Calculated properties

a mean-field microkinetic model on optB88-vdW//rev-vdW-DF2 (worse than guessing on published processes) run on thermal ALD of Al3Sc on Al/Sc-terminated Al3Sc(111) from Sc(acac)3, then AlH3(N(CH3)3), doses: 10 Pa for 2 s then 100 Pa for 10 s, with 5 s purges, acac: acetylacetonate (remark: this model missed its lab check; the model has no sink for the precursor's carbon, so any that stays limits growth; saturation is unsure, as dense layers rebuild the surface; the cycles deposit an excess of the co-reactant's metal, with solid Al2O3 favoured) finished: net growth per cycle (GPC) of Al at 300 °C = 1.2e+07 atoms/nm², net growth per cycle (GPC) of Sc at 300 °C = 0.013 atoms/nm²
transition-state theory on r2SCAN+rVV10 run on hydroxylated (0001) surface of α-Al2O3 with a bridging OH density of 15.3 nm⁻², reaction O-H* + TiCl4 → O-TiCl3* + HCl (first ligand exchange), 1.37 nm² supercell (remark: this method missed its lab check on barriers; the products lie above the transition state) finished: log10 k (s⁻¹) for barrier crossing starting from an intermediate, 100 °C = 5.8, log10 k (s⁻¹) for barrier crossing starting from an intermediate, 200 °C = 7.4, log10 k (s⁻¹) for barrier crossing starting from an intermediate, 300 °C = 8.4, log10 k (s⁻¹) for barrier crossing starting from an intermediate, 400 °C = 9.2
HSE06-D3//r2SCAN+rVV10 run on SiH2(NHtBu)2 adsorbed on amorphous Si3N4 with 4.3 NH2 and 4.3 NH per nm², coverage 0.43 per nm², intact (remark: not checked against measurements; one small patch, and a learned potential made the glass; the surface is metastable, as it has a lower form) finished: adsorption energy, defined as E(adsorbate/surface) − E(surface) − E(free adsorbate) = -1.05 eV
r2SCAN+rVV10 run on free-standing ZrO2 slab (parent phase: tetragonal P42/nmc, orientation: (001), cation layers: 6), 2 O replaced with 2 NH per face per 26 Å² surface unit cell, indices based on a 3.6 × 3.6 × 5.2 Å unit cell (remark: not checked against measurements) finished: effective coordination number (ECoN) of cation layer 1, counted from the surface (average of the two surfaces) = 4.7, effective coordination number (ECoN) of cation layer 2, counted from the surface (average of the two surfaces) = 6.5, effective coordination number (ECoN) of cation layer 3, counted from the surface (average of the two surfaces) = 6.6
r2SCAN+rVV10 run on amorphous SiO2 film surface with an areal OH density of 4.1/nm², bis(cyclopentadienyl)dimethylhafnium adsorbed on a full inhibitor layer of bis(dimethylamino)dimethylsilane (bound by SiMe2(NMe2)2 + H* → SiC4H12N* + C2H7N; 2.1 per nm²), surface cell area 1.45 nm² (remark: not checked against measurements; one patch of a glass that a learned potential made; the slab has a lower form) finished: molecular adsorption energy (negative if bound) = -0.84 eV
r2SCAN+rVV10 run on octafluorocyclobutane adsorbed on W(110), with half a layer of O in threefold hollows (2×1), coverage 0.88 per nm², intact finished: slab deformation energy = 0.00 eV, adsorbate preparation energy = 0.01 eV, interaction term of the adsorption energy, with adsorbate and surface in their deformed geometries = -0.49 eV, nonlocal correlation contribution to the adsorption energy (dispersion) = -0.35 eV
scalar-relativistic CCSD(T) run on free pair of neutral beryllium and carbon atoms, lowest-energy electronic solution found, head-on encounter, energy as ECM (remark: not checked against measurements) finished: r_min at 1 eV = 1.237 Å, r_min at 3 eV = 1.149 Å, r_min at 10 eV = 0.958 Å, r_min at 30 eV = 0.715 Å, r_min at 100 eV = 0.456 Å, r_min at 300 eV = 0.2933 Å
B2GP-PLYP-D3(BJ)//ωB97X-D3(BJ) run on gaseous IrO2I2, name: diiododioxoiridium (remark: not checked against measurements; the double hybrid and the other functionals disagree; spin-contaminated) finished: VIE = 8.08 eV
PBEsol ΔSCF on r2SCAN+rVV10 geometries run on bare Si(100), with buckled dimers (p(2×2)), C atom (bonded to 3 H and S) of intact adsorbed MeSH, coverage 0.85 per nm² (remark: its lab check passed, but had no case like this; at best metastable, as a reacted form is lower; less sure, as electrons probably drifted into a level that the hole pulls down) finished: C 1s core ionization energy (relative to the vacuum level of the surface with no adsorbate, calibrated using one experimental peak) = 290.60 eV
PBE0-D3(BJ)//ωB97X-D3(BJ) run on gas-phase dissociative ionization e⁻ + AsH2(NEt2) → AsH(NEt2) + H⁺ + 2 e⁻ (remark: not checked against measurements) finished: thermochemical threshold at 0 K = 16.33 eV
binary-encounter-Bethe (BEB) theory on Hartree-Fock orbitals with an ωB97M-V threshold run on gaseous SnCl2(OiPr), name: dichloro(isopropoxo)tin (remark: not checked against measurements) finished: electron-impact TICS at 70 eV = 18.3 Å², electron-impact TICS at 100 eV = 17.9 Å², electron-impact TICS at 200 eV = 14.1 Å², electron-impact TICS at 500 eV = 8.22 Å², electron-impact TICS at 1000 eV = 4.97 Å²
LAK + Boltzmann transport with a constant mean free path run on Ta2Te3 (space group C2/m), r2SCAN structure, axes b < c < a (remark: not checked against measurements; without dispersion, so weakly bound layers or chains may lie too far apart) finished: orbital magnetoresistance with the field perpendicular to the current (three-axis average, field × mean free path = 100 T nm) = 1.5 %, orbital magnetoresistance with the field perpendicular to the current (three-axis average, field × mean free path = 1000 T nm) = 51 %, three-axis-averaged longitudinal orbital magnetoresistance at Bλ = 100 T·nm = 0.70 %, three-axis-averaged longitudinal orbital magnetoresistance at Bλ = 1000 T·nm = 20 %